r²SCAN run on ScMg₁₁Cd (C2/m) finished: volume = 23 Å³/atom
HSE run on CuInSiS₄ (I-4) finished: volume = 22 Å³/atom
r²SCAN+rVV10 run on Sc₄TeS₂ (Cmcm) finished: volume = 20 Å³/atom
r²SCAN+U run on Cu₁₆In₇RhO₃₂ (C2) finished: volume = 10 Å³/atom
r²SCAN+D4 run on Bi₂SbTe₂ (C2/m) finished: volume = 34 Å³/atom
r²SCAN run on Sc4N3 (C2/m) finished: volume = 13 Å³/atom
r²SCAN run on KNa₂CuO₂ (I4mm), spin-restricted finished: volume = 17 Å³/atom
r²SCAN run on MgHf₂Ni₉ (R-3m) finished: volume = 12 Å³/atom
HSEsol run on Zn₈Ge₈Sb₁₅As (C2) finished: volume = 27 Å³/atom
r²SCAN0 run on Ca₃Sn₂O₇ (Cmc2₁) finished: volume = 13 Å³/atom
HSE run on Ca₁₆N₈TeF₇ (P-1) finished: volume = 17 Å³/atom
r²SCAN run on GdScO₂ (R-3m) finished: volume = 13 Å³/atom
r²SCAN run on FeIn₃₁O₃₂ (I4mm) finished: volume = 18 Å³/atom
r²SCAN run on La3AgN (Pnma) finished: volume = 26 Å³/atom
r²SCAN run on FeNiP (P-62m) finished: volume = 11 Å³/atom
DFT-LDA run on Hf₂Zr₂O (P4/mmm) finished: volume = 17 Å³/atom